Simulation summary

clean Si(111)-2×2 with adatoms, reaction Al(CH3)3(g) → Al(CH3)2* + CH3* (dissociative adsorption; Al(CH3)2 goes to the Si rest atom and CH3 to the Si adatom) at an adatom and the nearest rest atom (bare Si and bare Si), 1.54 nm² cell | transition-state theory on r²SCAN+rVV10 (remark: this method missed its lab check on barriers) | common logarithm of the rate constant in s⁻¹ for the adsorbed reactant to cross the barrier at 400 °C 11.1 | common logarithm of the rate constant in s⁻¹ for the adsorbed reactant to cross the barrier at 600 °C 11.5 | common logarithm of the rate constant in s⁻¹ for the adsorbed reactant to cross the barrier at 800 °C 11.7 | common logarithm of the rate constant in s⁻¹ for the adsorbed reactant to cross the barrier at 1000 °C 11.9
β-Si₃N₄(0001) terminated with 6.0 NH₂ and 6.0 NH groups per nm², reaction N-H* + Ge(OEt)4 → N-Ge(OEt)3* + EtOH (first ligand exchange), 1.50 nm² cell | transition-state theory on rev-vdW-DF2//r²SCAN+rVV10 (remark: r2SCAN+rVV10 missed its lab check on barriers) | lg(k/s⁻¹) for passage over the barrier from the adsorbed state at 100 °C 7.6 | lg(k/s⁻¹) for passage over the barrier from the adsorbed state at 200 °C 8.7 | lg(k/s⁻¹) for passage over the barrier from the adsorbed state at 300 °C 9.5 | lg(k/s⁻¹) for passage over the barrier from the adsorbed state at 400 °C 10.0
α-cristobalite SiO₂(101) at a hydroxyl coverage of 4.9 nm⁻² (one OH per silanol Si), reaction O-SnCl3* + H2O → O-SnCl2(OH)* + HCl (co-reactant's ligand exchange; following O-H* + SnCl4 → O-SnCl3* + HCl; the grafted Sn is bonded to one O of the surface), 1.63 nm² cell | transition-state theory on HSE06-D3(BJ)//r²SCAN+rVV10 (remark: r2SCAN+rVV10 missed its lab check on barriers; the products lie above the transition state) | lg(k/s⁻¹) for passage over the barrier from the adsorbed state at 400 °C 5.7
hydroxylated monoclinic HfO₂(-111) with 2.3 terminal and 2.3 bridging OH/nm², reaction O-H* + O-Zr(NMe2)3* → (O)2Zr(NMe2)2* + HNMe2 (later ligand exchange; following O-H* + Zr(NMe2)4 → O-Zr(NMe2)3* + HNMe2; the grafted Zr is bonded to two O of the surface), 1.31 nm² cell | transition-state theory on HSE06-D3(BJ)//r²SCAN+rVV10 (remark: r2SCAN+rVV10 missed its lab check on barriers; the products lie above the transition state) | common logarithm of the reaction rate constant over the barrier (s⁻¹) at T = 100 °C -3.7 | common logarithm of the reaction rate constant over the barrier (s⁻¹) at T = 200 °C -0.4 | common logarithm of the reaction rate constant over the barrier (s⁻¹) at T = 300 °C 1.8 | common logarithm of the reaction rate constant over the barrier (s⁻¹) at T = 400 °C 3.4
Si0.5Ge0.5(100), with OH on each dimer's Si and H on its Ge, on alternate sides of the row, etch step (*Ge)2(*GeH)Si(OH) + H2O(g) + H2O(g) → (*Ge)(*GeH)Si(OH)2 + *GeH + H2O(g) (H2O breaking the Si-Ge back bond, with a second H2O as the proton's relay), at the Si that starts bonded to O at 1.66, Ge at 2.39, Ge at 2.39 and Ge at 2.46 Å, whose 2.39 Å bond breaks, 1.22 nm² cell | transition-state theory on HSE06-D3(BJ)//r²SCAN+rVV10 (remark: r2SCAN+rVV10 missed its lab check on barriers; one random arrangement of the alloy) | log10 of the rate constant in s⁻¹ for passage from the adsorbed state through the TS at 25 °C -15.9 | log10 of the rate constant in s⁻¹ for passage from the adsorbed state through the TS at 250 °C -4.3 | log10 of the rate constant in s⁻¹ for passage from the adsorbed state through the TS at 600 °C 1.9
germanium (100) surface in the 2×1 reconstruction with one hydrogen atom at each end of every dimer, etch step (*Ge)2GeF2 + HF(g) + NH3(g) → (*Ge)GeF3 + *GeH + NH3(g) (HF breaking the Ge-Ge back bond, with NH3 as the proton's relay; once the site has reacted with 1 HF), 1.28 nm² cell | transition-state theory on HSE06-D3(BJ)//r²SCAN+rVV10 (remark: r2SCAN+rVV10 missed its lab check on barriers) | log10 of the rate constant in s⁻¹ for passage from the adsorbed state through the TS at 25 °C -13.3 | log10 of the rate constant in s⁻¹ for passage from the adsorbed state through the TS at 250 °C -2.4 | log10 of the rate constant in s⁻¹ for passage from the adsorbed state through the TS at 600 °C 3.5
bare (0001) surface of α-Al₂O₃, reaction WF5* → WF4* + F* (further dissociation; following WF6 → WF5* + F*; the grafted W is bonded to three O of the surface), 1.37 nm² cell | transition-state theory on r²SCAN+rVV10 (remark: not checked against measurements; a lower path may exist; the starting surface has a lower form) | common logarithm of the reaction rate constant over the barrier (s⁻¹) at T = 100 °C 11.7 | common logarithm of the reaction rate constant over the barrier (s⁻¹) at T = 200 °C 12.0 | common logarithm of the reaction rate constant over the barrier (s⁻¹) at T = 300 °C 12.1 | common logarithm of the reaction rate constant over the barrier (s⁻¹) at T = 400 °C 12.2